DFT results

Calculations on TiRuO₃ (space group R3c) (+2% strain applied along the [0001] axis) with r2SCAN yield a lattice constant a of 4.833 Å, a lattice constant c of 15.24 Å, a density of 6.365 g/cm³, a mean distance to the nearest neighbour of 1.966 Å, a shortest distance from Ti to its first shell of neighbours of 1.944 Å and a longest distance from Ti to its first shell of neighbours of 2.113 Å.
With r2SCAN+rVV10, we obtain for K₂SbNbO₆ (space group Pm) (applied [100]–[010] shear of +3%) (remark: doubtful) a hole mass (harmonic mean over directions) of 1.264 m_e.